Computed values

Au3 Co1 Sn4 (P$\bar{3}$m1, trigonal)
functional: OFR2
computed band gap: 0.00 eV

InSiTe3, sheet, -3% biaxial strain in its plane
functional: HSEsol
ionization potential: 5.47 eV